crystal, symmetry, case, method, remark, result
InAl3N2Sb2, R3m, -, r2SCAN+rVV10, doubtful: it includes the strain energy of another functional's geometry, formation energy -0.16 eV/atom
Fe3MoAl2, #156, -, MACE-MPA-0 (machine-learned potential), -, formation energy -0.14 eV/atom
MgZn2Se3, #36, -, r2SCAN-L, -, hole mass (harmonic mean over directions) 0.414 m_e
ScAlPAs, #9, -, HSE06 hybrid DFT, -, volume 24.3 Å³/atom
WTi4, #12, -, r2SCAN+SOC, -, volume 16.7 Å³/atom
CdZn3S3Se, #156, -, DFT (PBEsol), -, lowest optical phonon at the zone centre (negative if imaginary) 39.80 cm⁻¹; mean electronic relative permittivity 6.481; mean lattice thermal conductivity at 300 K 10.53 W/(m K); lattice thermal conductivity across the c axis at 300 K 11.55 W/(m K); lattice thermal conductivity along the c axis at 300 K 8.489 W/(m K); mean lattice thermal conductivity at 300 K with a single isotope of each element 10.99 W/(m K)
La2YO3, #164, under biaxial strain of -2.4% in the (0001) plane, r2SCAN meta-GGA, -, strain normal to the (0001) plane 2.922 %
K2AlInO4, #10, in the K2ScInO4 lattice, DFT (PBEsol), -, lowest optical phonon at the zone centre (negative if imaginary) 42.03 cm⁻¹; mean electronic relative permittivity 3.753; long-wavelength refractive index (mean over directions) 1.937